First-principles data

crystal & symmetry & system & theory & remark & result & expt. \\
\hline
SrCaSeTe & R3m & - & DFT (PBEsol) & - & formation enthalpy -1.86 eV/atom & - \\
Bi2Te2Se & Immm & - & hybrid DFT (HSE06) & - & calculated band-gap energy 0.49 eV & Bi2Te2Se (R-3m): band gap = 0.3 eV (n-type) \\
YScAl4 & F-43m & - & DFT (r2SCAN) & - & compression modulus 89 GPa & - \\
ZrPd2Au & I4/mmm & at a pressure of 5 GPa & DFT (PBEsol) & without LO-TO splitting & highest-frequency Γ mode without LO–TO splitting 193 1/cm & - \\